Relaxed structures from a DFT study of these cases:
- an O vacancy with added 2 F near the interface of amorphous Al2O3 on SnO(001)
- an O vacancy near the interface of amorphous Al2O3 on SnO(001)

They can include metastable forms and reference structures, such as a clean host or a free molecule. Learned potentials proposed many of the starting structures, and made any amorphous part.

A periodic cell (Al50F2O122Sn48), relaxed in r2SCAN+rVV10:
222
Lattice="10.7281 0 0 0 10.7281 0 0 0 28.4067" pbc="T T T"
Sn 9.946 4.73 1.634
Sn 7.136 7.42 1.638
Sn 9.715 10.113 1.649
Sn 1.769 2.002 1.706
Sn 7.099 2.008 1.663
Sn 4.521 4.637 1.666
Sn 1.819 7.41 1.84
Sn 4.307 10.005 1.869
O 8.554 3.401 2.733
O 8.579 6.087 2.743
O 5.677 0.632 2.818
O 0.326 0.709 2.83
O 3.213 6.003 2.831
O 5.894 6 2.793
O 0.348 8.77 2.805
O 8.35 0.737 2.912
O 3.189 3.32 2.887
O 5.868 3.315 2.922
O 0.498 3.391 2.906
O 0.546 6.083 2.906
O 5.717 8.674 2.872
O 8.403 8.771 2.876
O 2.986 0.647 2.988
O 3.028 8.664 3.131
Sn 7.243 4.709 3.93
Sn 4.458 2.002 4.045
Sn 9.786 2.062 3.978
Sn 1.853 4.67 4.025
Sn 9.795 7.409 3.969
Sn 7.071 10.077 4.012
Sn 4.514 7.283 4.051
Sn 1.613 10.084 4.078
Sn 1.797 1.903 6.511
Sn 7.16 1.992 6.493
Sn 4.541 4.608 6.498
Sn 9.902 4.622 6.495
Sn 1.786 7.265 6.497
Sn 7.157 7.362 6.504
Sn 4.407 9.978 6.505
Sn 9.76 9.984 6.506
O 0.397 0.558 7.636
O 5.762 0.629 7.568
O 3.2 3.233 7.627
O 3.186 5.914 7.627
O 5.867 6.003 7.646
O 8.551 6.006 7.579
O 0.379 8.604 7.611
O 3.076 0.548 7.704
O 8.437 0.648 7.663
O 0.508 3.236 7.688
O 5.887 3.317 7.718
O 8.569 3.321 7.664
O 0.516 5.917 7.691
O 3.074 8.591 7.687
O 5.749 8.687 7.682
O 8.429 8.691 7.741
Sn 4.491 1.921 8.801
Sn 9.844 1.926 8.793
Sn 1.861 4.575 8.791
Sn 7.227 4.677 8.791
Sn 4.467 7.286 8.789
Sn 9.836 7.288 8.799
Sn 1.724 9.932 8.796
Sn 7.085 10.043 8.803
Sn 1.876 1.75 11.272
Sn 9.878 4.477 11.299
Sn 4.543 4.674 11.257
Sn 1.816 7.142 11.254
Sn 7.124 7.297 11.324
Sn 9.762 9.863 11.278
Sn 7.267 1.853 11.389
Sn 4.455 9.931 11.383
O 8.587 5.97 12.23
O 0.443 0.378 12.322
O 5.732 6.093 12.33
O 0.623 3.058 12.425
O 3.376 3.103 12.375
O 3.119 5.79 12.378
O 0.369 8.421 12.352
O 8.487 0.506 12.473
O 5.789 0.743 12.499
O 0.501 5.746 12.462
O 3.072 8.484 12.456
O 3.093 0.433 12.612
O 8.661 3.223 12.623
O 8.458 8.592 12.646
O 5.776 8.771 12.59
F 5.959 3.46 12.728
Sn 9.814 7.135 13.369
Sn 1.937 4.387 13.522
Sn 4.489 7.22 13.647
Sn 1.699 9.788 13.621
Sn 9.989 1.756 13.673
Sn 7.129 10.023 13.741
Sn 4.38 1.777 13.772
Sn 7.462 4.232 14.102
F 7.263 2.28 14.719
O 10.453 4.534 15.623
Al 10.39 6.515 15.876
O 1.496 6.241 16.031
O 3.087 8.793 16.41
Al 1.374 4.509 16.5
O 0.104 8.186 16.646
O 8.947 6.049 16.928
Al 1.883 7.701 16.926
O 2.608 3.479 17.018
Al 9.548 4.383 17.139
O 8.896 0.043 17.294
O 0.569 1.625 17.298
O 8.648 2.971 17.59
O 5.839 4.061 17.63
Al 9.876 9.288 17.62
Al 3.872 9.781 17.572
Al 2.195 2.003 17.803
O 3.393 0.699 17.879
Al 9.702 1.517 17.867
O 0.313 4.702 18.047
O 8.316 8.537 17.952
O 5.657 9.402 17.96
Al 7.336 10.217 18.16
Al 6.964 2.971 18.345
Al 8.364 6.85 18.386
O 4.377 6.681 18.473
O 1.734 7.099 18.632
O 6.704 1.232 18.681
O 6.765 6.64 18.924
Al 5.746 5.144 19.001
Al 5.536 7.905 18.966
O 3.069 9.31 19.097
O 10.715 9.426 19.192
Al 0.508 5.913 19.359
O 9.594 1.232 19.59
O 9.464 6.173 19.582
O 2.207 1.942 19.667
Al 3.241 6.155 19.678
Al 3.018 0.273 19.809
O 7.079 4.069 19.785
Al 1.585 8.574 19.915
O 7.679 10.115 19.95
O 1.897 5.012 20.187
O 4.573 5.14 20.418
Al 9.539 10.082 20.432
Al 6.429 0.779 20.453
O 4.565 0.581 20.642
O 5.677 8.4 20.695
Al 2.097 3.304 20.799
O 0.546 7.276 20.765
O 2.994 7.353 21.02
Al 9.982 2.027 21.063
O 1.886 9.998 21.074
O 8.939 8.467 21.29
O 6.244 2.293 21.415
Al 9.414 6.681 21.356
Al 7.225 9.002 21.521
O 0.573 3.055 21.59
Al 7.243 3.883 21.556
O 10.055 0.402 21.822
O 3.561 3.164 21.795
O 8.846 3.15 21.817
O 7.861 5.802 21.884
Al 4.453 7.921 21.9
Al 4.623 1.789 21.959
Al 1.483 6.427 22.067
O 6.858 10.678 22.093
Al 4.339 4.84 22.213
O 10.577 5.587 22.345
O 4.983 6.491 22.721
Al 2.088 9.483 22.734
Al 10.104 3.905 22.921
O 2.625 5.285 22.89
O 6.012 4.319 23.001
O 3.849 9.213 22.955
Al 6.726 6.337 23.135
O 6.907 8.232 23.087
O 1.484 7.848 23.22
Al 10.496 0.573 23.533
O 4.384 1.071 23.549
Al 7.384 0.601 23.607
O 1.358 10.614 23.838
O 10.486 2.292 23.923
O 7.288 2.26 24.118
O 8.947 10.671 24.12
O 9.109 4.396 24.338
Al 4.662 9.97 24.349
O 3.993 3.666 24.64
Al 2.651 4.818 24.622
Al 5.86 3.345 24.667
O 7.141 6.616 24.842
O 6.411 10.389 24.815
Al 1.44 7.44 24.928
Al 6.929 8.429 24.893
Al 3.729 1.824 25.088
O 1.066 4.292 25.191
O 5.131 8.395 25.246
Al 8.384 2.975 25.421
O 2.882 6.43 25.402
O 10.664 6.715 25.458
Al 0.482 2.534 25.57
O 3.596 10.603 25.628
O 2.091 1.828 25.695
Al 10.082 5.019 25.696
O 1.421 8.904 25.808
Al 1.679 10.722 25.808
O 5.29 2.026 25.881
O 6.977 4.013 25.896
Al 9.091 10.588 25.909
O 10.687 0.581 25.974
O 8.466 8.85 26.023
Al 7.059 5.697 26.345
Al 4.315 7.196 26.291
Al 6.315 0.731 26.418
O 8.019 1.175 26.417
O 9.848 3.314 26.447
Al 9.586 7.541 26.67
O 8.764 5.964 26.86
O 5.539 6.21 26.989
O 3.42 8.229 27.429
Al 3.881 9.984 27.387
Al 1.596 8.674 27.598
O 5.526 10.491 27.582
O 2.126 10.394 27.689
O 10.674 8.137 27.888

A periodic cell (Al50F2O122Sn48), relaxed in r2SCAN+rVV10:
222
Lattice="10.7281 0 0 0 10.7281 0 0 0 28.4067" pbc="T T T"
Sn 7.141 1.882 1.69
Sn 1.806 1.979 1.719
Sn 4.551 4.546 1.684
Sn 9.962 4.667 1.655
Sn 7.143 7.293 1.666
Sn 9.717 10.06 1.669
Sn 1.821 7.385 1.833
Sn 4.328 9.922 1.877
O 8.593 3.291 2.731
O 5.714 0.501 2.849
O 0.357 0.692 2.811
O 5.906 5.867 2.843
O 3.221 5.962 2.789
O 8.588 5.977 2.796
O 0.348 8.749 2.821
O 5.905 3.182 2.922
O 3.231 3.281 2.938
O 0.535 3.374 2.925
O 0.556 6.065 2.904
O 5.713 8.543 2.865
O 8.403 8.665 2.864
O 3.021 0.605 2.977
O 8.38 0.632 2.986
O 3.029 8.62 3.142
Sn 9.826 2 3.997
Sn 1.881 4.65 4.034
Sn 7.267 4.58 3.96
Sn 9.809 7.346 3.985
Sn 7.084 9.952 4.037
Sn 4.49 1.913 4.066
Sn 4.509 7.195 4.058
Sn 1.631 10.053 4.08
Sn 7.194 1.82 6.541
Sn 1.831 1.889 6.5
Sn 4.572 4.498 6.53
Sn 9.93 4.553 6.509
Sn 7.154 7.186 6.51
Sn 1.791 7.252 6.537
Sn 4.404 9.864 6.526
Sn 9.767 9.908 6.496
O 0.432 0.545 7.553
O 5.779 0.454 7.621
O 8.618 3.18 7.642
O 3.196 5.872 7.616
O 8.563 5.859 7.648
O 5.728 8.497 7.63
O 3.095 0.514 7.696
O 8.488 0.465 7.714
O 5.915 3.144 7.728
O 3.241 3.19 7.693
O 0.57 3.253 7.667
O 5.888 5.823 7.707
O 0.517 5.928 7.719
O 8.423 8.527 7.687
O 0.364 8.602 7.67
O 3.056 8.561 7.778
Sn 4.506 1.804 8.826
Sn 9.866 1.838 8.812
Sn 1.88 4.547 8.8
Sn 7.26 4.493 8.82
Sn 4.485 7.175 8.813
Sn 9.82 7.229 8.808
Sn 1.704 9.944 8.799
Sn 7.089 9.873 8.825
F 7.602 1.657 9.876
Sn 1.657 1.704 11.318
Sn 4.597 4.369 11.345
Sn 9.898 4.461 11.344
Sn 1.883 7.172 11.303
Sn 9.526 9.977 11.253
Sn 7.048 7.09 11.411
Sn 4.284 9.77 11.577
Sn 6.79 2.014 11.778
O 0.338 8.556 12.269
O 0.1 0.528 12.369
O 3.257 5.775 12.367
O 8.624 5.922 12.436
O 8.104 0.53 12.529
O 0.578 5.862 12.458
O 2.764 0.379 12.613
O 0.553 3.143 12.56
O 3.463 3.057 12.618
O 8.487 3.253 12.599
O 5.967 5.474 12.628
O 8.419 8.578 12.58
O 5.724 8.327 12.662
O 2.993 8.424 12.796
O 5.423 0.312 12.882
Sn 9.891 7.247 13.361
Sn 1.975 4.426 13.577
Sn 9.743 1.83 13.703
Sn 1.472 9.807 13.699
Sn 4.39 7.027 13.823
Sn 7.013 9.82 13.793
Sn 7.394 4.633 13.972
Sn 4.106 1.581 14.056
F 6.12 2.776 14.053
O 10.484 4.625 15.612
Al 10.414 6.592 15.881
O 1.521 6.317 16.05
O 3.097 8.858 16.385
Al 1.378 4.589 16.525
O 0.116 8.253 16.669
O 8.954 6.126 16.915
Al 1.896 7.776 16.948
O 2.607 3.55 17.037
Al 9.533 4.448 17.094
O 8.893 0.107 17.294
O 0.567 1.684 17.284
O 8.636 3.029 17.558
O 5.823 4.103 17.643
Al 9.874 9.352 17.629
Al 3.87 9.849 17.561
Al 2.191 2.064 17.804
O 3.395 0.765 17.879
Al 9.702 1.583 17.865
O 0.288 4.76 18.044
O 8.313 8.6 17.956
O 5.651 9.462 17.96
Al 7.335 10.273 18.164
Al 6.965 3.031 18.355
Al 8.361 6.909 18.379
O 4.362 6.747 18.469
O 1.728 7.154 18.641
O 6.703 1.289 18.679
O 6.757 6.694 18.904
Al 5.741 5.196 19.003
Al 5.53 7.961 18.961
O 3.043 9.371 19.073
O 10.707 9.489 19.202
Al 0.494 5.966 19.36
O 9.587 1.304 19.585
O 9.452 6.236 19.583
O 2.193 1.995 19.666
Al 3.231 6.213 19.676
Al 3.008 0.329 19.807
O 7.083 4.13 19.788
Al 1.577 8.628 19.921
O 7.675 10.175 19.953
O 1.888 5.065 20.18
O 4.567 5.201 20.415
Al 9.529 10.134 20.44
Al 6.423 0.834 20.453
O 4.558 0.633 20.638
O 5.672 8.453 20.691
Al 2.09 3.359 20.798
O 0.536 7.331 20.768
O 2.987 7.412 21.016
Al 9.977 2.085 21.064
O 1.889 10.052 21.075
O 8.929 8.523 21.295
O 6.236 2.35 21.409
Al 9.403 6.736 21.358
Al 7.215 9.057 21.525
O 0.569 3.11 21.594
Al 7.238 3.938 21.561
O 10.049 0.458 21.819
O 3.557 3.218 21.788
O 8.841 3.206 21.818
O 7.851 5.858 21.885
Al 4.447 7.974 21.9
Al 4.616 1.841 21.958
O 6.846 0.004 22.094
Al 1.473 6.482 22.069
Al 4.332 4.893 22.21
O 10.568 5.641 22.344
O 4.974 6.543 22.72
Al 2.085 9.538 22.737
Al 10.098 3.957 22.925
O 2.617 5.335 22.883
O 6.005 4.373 23
O 3.845 9.265 22.955
Al 6.716 6.389 23.138
O 6.895 8.285 23.088
O 1.478 7.902 23.218
Al 10.488 0.623 23.534
O 4.374 1.123 23.548
Al 7.375 0.651 23.611
O 1.351 10.667 23.837
O 10.475 2.341 23.923
O 7.278 2.311 24.113
O 8.938 10.718 24.118
O 9.098 4.447 24.336
Al 4.654 10.019 24.353
O 3.983 3.715 24.635
Al 2.64 4.866 24.616
Al 5.85 3.395 24.667
O 7.134 6.667 24.843
O 6.401 10.439 24.817
Al 1.43 7.492 24.927
Al 6.92 8.48 24.896
Al 3.72 1.873 25.089
O 1.055 4.34 25.18
O 5.122 8.443 25.245
Al 8.375 3.023 25.418
O 2.871 6.479 25.393
O 10.653 6.764 25.451
Al 0.473 2.584 25.569
O 3.586 10.652 25.629
O 2.082 1.878 25.698
Al 10.07 5.069 25.695
Al 1.671 0.043 25.814
O 1.409 8.955 25.807
O 5.281 2.076 25.879
O 6.969 4.061 25.894
Al 9.082 10.637 25.909
O 10.679 0.63 25.973
O 8.457 8.899 26.024
Al 7.05 5.745 26.346
Al 4.303 7.239 26.284
Al 6.306 0.783 26.422
O 8.01 1.226 26.409
O 9.839 3.363 26.444
Al 9.578 7.587 26.669
O 8.758 6.01 26.855
O 5.523 6.249 26.978
O 3.407 8.27 27.418
Al 3.873 10.024 27.392
Al 1.59 8.714 27.597
O 5.514 10.54 27.581
O 2.12 10.435 27.694
O 10.67 8.175 27.885

A periodic cell (Al50F2O122Sn48), relaxed in r2SCAN+rVV10:
222
Lattice="10.7281 0 0 0 10.7281 0 0 0 28.4067" pbc="T T T"
Sn 9.836 4.694 1.642
Sn 7.107 7.381 1.643
Sn 1.652 2.003 1.706
Sn 6.987 1.97 1.673
Sn 4.418 4.635 1.669
Sn 9.667 10.086 1.652
Sn 1.793 7.409 1.838
Sn 4.269 10.005 1.88
O 8.414 3.35 2.732
O 5.832 5.977 2.778
O 8.517 6.035 2.799
O 5.707 8.654 2.847
O 0.339 8.759 2.801
O 5.599 0.613 2.886
O 0.24 0.697 2.851
O 8.266 0.685 2.891
O 3.048 3.329 2.878
O 5.725 3.296 2.906
O 0.357 3.38 2.926
O 3.155 6.01 2.871
O 0.491 6.071 2.853
O 8.396 8.725 2.879
O 2.905 0.655 2.952
O 3.021 8.677 3.129
Sn 7.136 4.668 3.939
Sn 4.337 2.004 4.05
Sn 9.672 2.03 3.985
Sn 1.746 4.669 4.025
Sn 9.769 7.38 3.972
Sn 7.029 10.031 4.02
Sn 4.483 7.28 4.052
Sn 1.566 10.081 4.077
Sn 1.658 1.912 6.499
Sn 7.019 1.924 6.494
Sn 4.414 4.606 6.517
Sn 9.783 4.583 6.472
Sn 1.757 7.279 6.476
Sn 7.126 7.294 6.486
Sn 9.714 9.943 6.511
Sn 4.355 9.969 6.487
O 5.656 0.582 7.649
O 8.399 3.247 7.621
O 3.025 3.252 7.618
O 0.43 5.922 7.596
O 8.479 5.926 7.643
O 3.09 5.968 7.64
O 5.812 5.958 7.628
O 0.376 8.596 7.628
O 5.759 8.648 7.581
O 0.302 0.544 7.667
O 2.974 0.58 7.66
O 8.335 0.567 7.651
O 0.329 3.222 7.666
O 5.723 3.261 7.697
O 3.064 8.634 7.67
O 8.433 8.603 7.731
Sn 4.339 1.916 8.794
Sn 9.706 1.899 8.775
Sn 1.748 4.59 8.791
Sn 7.105 4.605 8.781
Sn 9.817 7.235 8.778
Sn 4.446 7.266 8.793
Sn 1.688 9.931 8.782
Sn 7.024 9.957 8.785
F 4.189 4.821 9.756
Sn 2.023 6.996 11.214
Sn 9.883 4.381 11.297
Sn 9.727 9.873 11.271
Sn 1.733 1.658 11.367
Sn 7.047 1.803 11.367
Sn 7.179 7.185 11.408
Sn 4.418 9.791 11.42
Sn 4.833 4.153 11.64
O 0.449 8.431 12.212
O 3.411 5.568 12.382
O 0.698 5.762 12.417
O 8.738 5.854 12.408
O 0.283 0.4 12.484
O 8.339 0.44 12.456
O 0.407 3.08 12.548
O 2.947 0.216 12.555
O 5.66 0.64 12.643
O 3.196 2.853 12.565
O 8.31 3.168 12.565
O 3.132 8.274 12.565
O 8.532 8.506 12.633
O 5.818 8.574 12.595
O 6.096 5.804 12.684
Sn 10.022 7.147 13.348
Sn 1.946 4.355 13.571
Sn 1.644 9.65 13.63
Sn 9.752 1.764 13.686
Sn 4.512 7.031 13.746
Sn 7.113 9.899 13.726
F 5.67 3.276 13.916
Sn 7.449 4.637 13.94
Sn 4.202 1.52 13.971
O 10.539 4.579 15.634
Al 10.477 6.545 15.895
O 1.582 6.267 16.07
O 3.156 8.817 16.416
Al 1.431 4.542 16.547
O 0.171 8.211 16.676
O 9.01 6.089 16.925
O 2.663 3.503 17.049
Al 1.954 7.733 16.959
Al 9.585 4.409 17.114
O 8.948 0.068 17.309
O 0.621 1.644 17.298
O 8.69 2.99 17.577
Al 9.931 9.312 17.641
Al 3.928 9.81 17.584
O 5.879 4.067 17.661
Al 2.244 2.022 17.822
O 3.448 0.725 17.899
Al 9.756 1.544 17.88
O 8.369 8.562 17.967
O 5.71 9.426 17.977
O 0.341 4.719 18.065
Al 7.392 10.235 18.182
Al 7.019 2.995 18.377
Al 8.415 6.871 18.391
O 4.42 6.706 18.487
O 6.759 1.253 18.698
O 1.782 7.118 18.656
O 6.812 6.658 18.92
Al 5.794 5.162 19.019
Al 5.585 7.924 18.978
O 3.108 9.333 19.101
O 0.035 9.45 19.214
Al 0.548 5.931 19.376
O 9.643 1.266 19.601
O 9.506 6.2 19.596
O 2.245 1.958 19.683
Al 3.286 6.176 19.694
Al 3.062 0.292 19.826
O 7.137 4.096 19.806
Al 1.635 8.591 19.936
O 7.732 10.138 19.97
O 1.943 5.029 20.195
O 4.621 5.164 20.433
Al 6.476 0.799 20.47
Al 9.587 10.098 20.455
O 4.611 0.6 20.656
O 5.726 8.418 20.707
Al 2.141 3.323 20.814
O 0.59 7.295 20.782
O 3.039 7.376 21.033
Al 10.029 2.049 21.08
O 1.937 10.017 21.09
O 8.984 8.488 21.312
O 6.289 2.316 21.426
Al 9.456 6.7 21.372
Al 7.27 9.022 21.54
O 0.619 3.077 21.607
Al 7.29 3.905 21.578
O 10.101 0.423 21.837
O 3.608 3.185 21.805
O 8.892 3.17 21.834
O 7.904 5.824 21.901
Al 4.5 7.942 21.916
Al 4.668 1.809 21.974
Al 1.525 6.448 22.086
O 6.899 10.698 22.108
Al 4.383 4.859 22.228
O 10.62 5.606 22.359
O 5.024 6.51 22.736
Al 2.134 9.504 22.751
Al 10.148 3.924 22.939
O 2.668 5.303 22.902
O 6.056 4.34 23.017
O 3.895 9.234 22.968
O 6.946 8.252 23.102
Al 6.767 6.356 23.152
O 1.529 7.868 23.234
Al 7.423 0.62 23.625
Al 10.537 0.592 23.553
O 4.426 1.092 23.563
O 10.527 2.312 23.936
O 1.402 10.636 23.85
O 7.326 2.279 24.131
O 8.986 10.689 24.133
O 9.147 4.415 24.35
Al 4.702 9.988 24.368
Al 2.691 4.836 24.635
Al 5.899 3.363 24.684
O 4.034 3.684 24.653
O 6.45 10.407 24.831
O 7.179 6.636 24.858
Al 1.48 7.459 24.942
Al 6.966 8.449 24.91
Al 3.77 1.841 25.104
O 1.104 4.311 25.199
O 5.168 8.411 25.26
Al 8.423 2.993 25.435
O 2.921 6.448 25.414
O 10.702 6.734 25.465
Al 0.522 2.555 25.584
O 3.636 10.623 25.643
O 2.131 1.849 25.709
Al 10.119 5.039 25.708
Al 1.719 0.013 25.823
O 1.46 8.924 25.819
O 5.33 2.044 25.897
O 7.017 4.031 25.912
Al 9.129 10.606 25.923
O 10.726 0.6 25.979
O 8.502 8.869 26.033
Al 4.351 7.214 26.306
Al 6.354 0.749 26.438
O 8.058 1.195 26.429
Al 7.096 5.715 26.36
O 9.888 3.333 26.459
Al 9.622 7.56 26.676
O 8.804 5.983 26.868
O 5.574 6.224 27.001
O 3.454 8.247 27.441
Al 3.917 10.002 27.409
Al 1.631 8.693 27.61
O 5.567 10.497 27.592
O 2.159 10.415 27.697
O 10.706 8.16 27.891

A periodic cell (Al50F2O122Sn48, charge -1, net moment 1 μB), relaxed in r2SCAN+rVV10:
222
Lattice="10.7281 0 0 0 10.7281 0 0 0 28.4067" pbc="T T T"
Sn 7.058 2.021 1.773
Sn 1.719 2.116 1.814
Sn 4.491 4.727 1.781
Sn 9.899 4.77 1.751
Sn 7.124 7.417 1.754
Sn 9.685 10.157 1.766
Sn 1.794 7.529 1.923
Sn 4.278 10.095 1.934
O 8.504 3.392 2.82
O 0.286 0.8 2.914
O 5.876 6.034 2.946
O 3.193 6.139 2.917
O 8.56 6.077 2.901
O 5.694 8.714 2.9
O 0.332 8.857 2.928
O 5.637 0.669 2.959
O 8.313 0.725 3.019
O 5.818 3.349 2.995
O 3.139 3.447 2.989
O 0.448 3.482 3.04
O 0.526 6.174 2.962
O 8.386 8.761 2.97
O 2.951 0.771 3.052
O 3.012 8.798 3.207
Sn 9.739 2.104 4.096
Sn 7.205 4.711 4.063
Sn 1.815 4.789 4.133
Sn 9.785 7.452 4.091
Sn 7.031 10.079 4.117
Sn 4.405 2.084 4.152
Sn 4.488 7.387 4.151
Sn 1.597 10.194 4.182
Sn 7.149 1.932 6.607
Sn 1.786 2.009 6.618
Sn 9.924 4.622 6.604
Sn 4.559 4.678 6.612
Sn 7.197 7.296 6.608
Sn 1.829 7.372 6.612
Sn 4.415 10.05 6.615
Sn 9.778 9.988 6.616
O 0.383 0.634 7.724
O 8.562 3.245 7.715
O 3.189 3.371 7.735
O 8.592 5.934 7.746
O 3.229 6.053 7.745
O 5.79 8.67 7.686
O 5.747 0.615 7.786
O 8.422 0.571 7.806
O 3.064 0.687 7.801
O 0.504 3.312 7.846
O 5.878 3.303 7.773
O 0.554 5.995 7.762
O 5.912 5.987 7.822
O 8.47 8.612 7.821
O 0.417 8.675 7.755
O 3.115 8.729 7.823
Sn 9.83 1.931 8.91
Sn 4.471 2 8.928
Sn 7.244 4.607 8.913
Sn 1.876 4.686 8.912
Sn 9.875 7.296 8.917
Sn 4.516 7.369 8.908
Sn 1.74 10.044 8.925
Sn 7.095 9.965 8.915
Sn 10.026 4.377 11.281
Sn 4.561 4.682 11.301
Sn 9.926 9.886 11.325
Sn 7.285 1.658 11.423
Sn 1.965 1.831 11.427
Sn 7.178 7.199 11.352
Sn 2.002 7.313 11.375
Sn 4.502 9.996 11.623
O 3.279 3.343 12.337
O 8.721 5.735 12.423
O 0.679 5.833 12.409
O 0.484 0.472 12.46
O 8.586 3.058 12.483
F 5.973 3.24 12.533
O 3.352 6.019 12.521
O 0.492 8.509 12.488
O 8.536 0.336 12.567
O 0.578 3.131 12.567
O 6.04 5.836 12.605
O 8.557 8.392 12.559
O 5.881 8.581 12.577
O 3.169 8.67 12.765
O 3.147 0.635 12.925
O 5.878 0.555 12.877
Sn 9.979 7.103 13.383
Sn 2.02 4.496 13.579
Sn 9.956 1.794 13.712
Sn 7.419 4.548 13.696
Sn 4.599 7.244 13.843
Sn 7.278 9.781 13.813
Sn 1.742 9.925 13.873
Sn 4.541 1.709 14.142
O 10.434 4.536 15.618
F 4.658 10.635 15.664
Al 10.375 6.51 15.904
O 1.469 6.22 16.077
O 3.038 8.717 16.323
Al 1.32 4.498 16.533
O 0.087 8.177 16.655
O 8.889 6.051 16.906
O 2.567 3.484 17.048
Al 1.868 7.682 16.956
Al 9.476 4.378 17.095
Al 3.959 9.911 17.199
O 8.865 0.043 17.264
O 0.495 1.687 17.273
O 8.567 2.968 17.541
O 5.763 4.057 17.622
Al 9.857 9.29 17.605
Al 9.634 1.529 17.845
Al 2.119 2.011 17.82
O 3.276 0.683 17.85
O 8.303 8.541 17.93
O 5.649 9.411 17.896
O 0.225 4.688 18.054
Al 7.303 10.19 18.121
Al 6.902 2.99 18.339
O 4.305 6.616 18.438
Al 8.281 6.857 18.364
O 6.675 1.241 18.648
O 1.691 7.064 18.638
O 6.664 6.706 18.876
Al 5.36 7.961 18.913
Al 5.675 5.187 18.958
O 3.132 9.245 18.974
O 10.7 9.438 19.171
Al 0.438 5.905 19.358
O 9.54 1.243 19.565
O 9.395 6.195 19.564
Al 3.044 0.21 19.681
O 2.17 1.917 19.663
Al 3.18 6.114 19.662
O 7.041 4.113 19.752
Al 1.615 8.556 19.861
O 7.645 10.114 19.918
O 1.835 4.989 20.179
Al 6.403 0.781 20.408
O 4.525 5.127 20.408
Al 9.508 10.071 20.404
O 4.548 0.575 20.583
O 0.505 7.28 20.744
O 5.613 8.411 20.662
Al 2.055 3.278 20.784
Al 9.941 2.026 21.037
O 2.955 7.335 20.993
O 1.913 9.968 21.004
Al 9.37 6.696 21.333
O 8.894 8.477 21.275
O 6.204 2.302 21.369
Al 7.2 3.896 21.518
Al 7.17 9.005 21.475
O 0.528 3.05 21.579
O 10.036 0.398 21.789
O 3.518 3.154 21.785
O 8.801 3.153 21.787
Al 4.582 1.775 21.905
O 7.821 5.81 21.865
Al 4.412 7.913 21.874
Al 1.439 6.428 22.044
O 6.824 10.685 22.059
Al 4.295 4.831 22.195
O 10.532 5.589 22.319
O 4.938 6.486 22.704
Al 2.06 9.484 22.68
Al 10.06 3.906 22.889
O 2.582 5.287 22.875
O 3.814 9.204 22.933
O 5.977 4.319 22.975
Al 6.682 6.343 23.108
O 6.855 8.239 23.053
O 1.451 7.853 23.194
Al 10.466 0.573 23.503
O 4.354 1.067 23.508
Al 7.35 0.602 23.573
O 1.329 10.611 23.792
O 10.441 2.292 23.901
O 7.258 2.26 24.088
O 8.914 10.671 24.087
O 9.077 4.4 24.312
Al 4.628 9.969 24.318
Al 5.83 3.348 24.632
O 3.96 3.672 24.613
Al 2.617 4.826 24.604
O 7.109 6.622 24.812
O 6.379 10.389 24.785
Al 1.412 7.452 24.905
Al 6.893 8.433 24.862
Al 3.698 1.825 25.045
O 1.035 4.295 25.176
O 5.097 8.4 25.228
Al 8.353 2.978 25.39
O 2.851 6.439 25.387
O 10.635 6.72 25.429
Al 0.448 2.538 25.542
O 3.567 10.609 25.598
O 2.058 1.83 25.65
Al 10.05 5.024 25.671
O 5.259 2.026 25.841
O 1.399 8.911 25.792
Al 1.652 10.725 25.777
O 10.657 0.578 25.938
O 6.944 4.017 25.864
Al 9.058 10.589 25.876
O 8.436 8.852 25.994
Al 7.027 5.702 26.317
Al 4.281 7.208 26.28
Al 6.282 0.732 26.388
O 7.986 1.174 26.388
O 9.814 3.315 26.42
Al 9.56 7.544 26.648
O 8.735 5.967 26.828
O 5.509 6.216 26.96
O 3.391 8.243 27.425
Al 3.848 10.001 27.368
Al 1.565 8.694 27.593
O 5.492 10.498 27.556
O 2.1 10.416 27.662
O 10.65 8.137 27.861
